First-principles data

Calculations on an O atom (bonded to 1 In and 2 Ga; 2.81 Å from the defect) at interstitial H (charge -1; as H on metal; nearest metals Ga at 1.5 Å, Ga at 2.5 Å, Zn at 2.8 Å, Ga at 3.3 Å and Ga at 3.4 Å) in a-InGaZnO₄ (low density, 5.53 g/cc) with r2SCAN meta-GGA (remark: not checked against measurements; a learned potential made the glass; usually not the lowest form at this charge; includes a lasting rearrangement of the glass; without the cell's charged background, about 0.2 eV higher per unit of positive charge; with the core hole its sign may differ) yield an initial-state O 1s binding-energy shift (relative to its element's mean in the defect-free film) of 0.07 eV and an initial-state O 1s binding-energy shift (relative to the same atom without the defect) of -0.10 eV.